Simulation summary

Compound; Symmetry; System; Theory; Remark; Surface energy [J/m²]
InAl₃As₃Sb(010); Cm, No. 8; 6.3 Å thin film; DFT (LDA); doubtful: it includes the strain energy of another functional's geometry; 0.8